| formula | theory | remark | thermoelectric power at room temperature [uV/K] |
|---|---|---|---|
| W0.62Si0.38 metallic glass | r²SCAN | a learned potential made the glass; not converged | 2.7 |